| Crystal | Space group | Case | Theory | Remark | Result |
|---|---|---|---|---|---|
| LaFe4P12 | Im-3 | - | r²SCAN | - | vibrational free energy (50 K) 56 meV/atom; vibrational free energy (100 K) 55 meV/atom; vibrational free energy (200 K) 47 meV/atom; vibrational free energy (298 K) 31 meV/atom; vibrational free energy (600 K) -57 meV/atom; vibrational free energy (1000 K) -231 meV/atom |
| YbHgSn | P63mc, no. 186 | - | r2SCAN+SOC | The undoped crystal's own electrons and holes change the coefficient by 10 μV/K or more up to 10²¹ per cm³ at 300 K, up to 10²¹ at 600 K and up to 10²¹ at 900 K, and the second set's often at heavier doping and lower temperature too. Those values, of which some even have their sign reversed, hang on the overlap, and on giving electrons and holes the same relaxation time. r2SCAN can close a real gap | undoped Seebeck coefficient (a, 300 K) -55 μV/K; undoped Seebeck coefficient (a, 600 K) -70 μV/K; undoped Seebeck coefficient (a, 900 K) -74 μV/K; undoped Seebeck coefficient (c, 300 K) -40 μV/K; undoped Seebeck coefficient (c, 600 K) -70 μV/K; undoped Seebeck coefficient (c, 900 K) -80 μV/K |
| cementite-type Pd3Si | - | evaluated at temperature T = 600 K | r²SCAN | - | frequency below which heat is carried (50%) 53 cm-1; frequency below which heat is carried (90%) 139 cm-1 |
| Ca4Mg[B4O6(OH)6](CO3)2 | C2/m | holes | HSE06+SOC | The holes are so heavy that they may hop rather than move in bands, which the calculation assumes | Seebeck coefficient at 600 K (doping 1e+18 per cm³) 773 μV/K; Seebeck coefficient at 600 K (doping 1e+19 per cm³) 575 μV/K; Seebeck coefficient at 600 K (doping 1e+20 per cm³) 377 μV/K; Seebeck coefficient at 600 K (doping 1e+21 per cm³) 182 μV/K |